Simulation summary

SrIrO$_4$ (space group Pbcm, No. 57) was studied in r2SCAN meta-GGA, where its volumetric mass density equals 7.58 g/cm^3, its energy relative to the most stable decomposition products equals 13 meV atom⁻¹ and its energy of cohesion equals 5.00 eV/atom.

Within r2SCAN meta-GGA, rock-salt TiC (space group Fm-3m) is found to have a calculated band gap E$_g$ of 0.0 eV.